First-principles data

| Crystal | Case | Functional | Mean Bader charge of Ga [e] | Mean Bader charge of In [e] | Mean Bader charge of N [e] |
|---|---|---|---|---|---|
| indium-doped wurtzite GaN (8.33% of cation sites) | (0001) epitaxial film, -1% biaxial strain, alloy modeled by one Ga44In4N48 SQS | r2SCAN+rVV10 | 1.67 | 1.58 | -1.66 |